DFT results

formula & system & method & remark & ¹¹⁵In quadrupolar coupling constant C_Q [MHz] \\
\hline
InGaZnO4 in the amorphous state & In atom (bonded to 6 O at 2.06 to 2.50 Å), sample 7, generated by quenching, no defect introduced & r²SCAN with semicore states & such values missed their lab check, which had only other elements; a learned potential made the glass & 337 \\